First-principles data

Formula & Symmetry & Case & Functional & Remark & Result & experiment \\
\hline
In₃I₂Br & P6̄m2 & - & PET-OMAD-S (machine-learned potential) & - & volume 37.4 Å³ per atom & - \\
CaPd₂ & Fd3̄m & at the lattice parameters of CaAl₂ & DFT (r2SCAN) & - & density of states within about 0.2 eV of the Fermi energy 0.503 states/eV per atom & - \\
rock-salt InN & - & +1.6% [001] uniaxial strain & DFT (PBEsol) & doubtful & density of states within about 0.2 eV of the Fermi energy 0.026 states/eV per atom & - \\
VPtS₂Se₂ & P3m1 & at the lattice parameters of SnPtS₂Se₂ & PBE+D3(BJ) & - & magnetic moment 0.19 μ_B/atom & - \\
C40 VSi₂ & P6₄22 & -3% isotropic strain within the (101̄0) plane & DFT (PBE) & - & calculated band gap E_g 0.00 eV & unstrained VSi2 (P6222): band gap 0 eV (a metal, no gap) \\
AlBAs₂ & P3m1 & - & DFT (PBE) & - & D_calc 4.178 g/cc; nearest-neighbor distance averaged over all atoms 2.203 Å; cell parameter a 3.701 Å; unit-cell edge length c 6.286 Å; d_avg (As site to first-shell neighbours) 2.261 Å & - \\
WRuO₄ & Cmmm & -2.4% isotropic strain within the (001) plane & DFT (PBE) & - & cell parameter a 6.654 Å; lattice parameter b 6.743 Å; unit-cell edge length c 2.924 Å; D_calc 8.834 g/cc; nearest-neighbor distance averaged over all atoms 1.961 Å; shortest Ru–neighbor distance in the first coordination shell 2.001 Å & - \\
VMo₂N₃ & R32 & - & SevenNet-l3i5 (machine-learned potential) & - & volume 9.7 Å³ per atom & - \\